Calculations on orthorhombic barium digermanate [Cmce] with HSE06 (remark: without LO-TO splitting) yield a highest Γ-point phonon frequency of 907 cm⁻¹.
Calculations on monoclinic CaNbO4 [P2_1/c] with HSE06 (remark: without LO-TO splitting) yield a highest Γ-point phonon frequency of 956 cm⁻¹.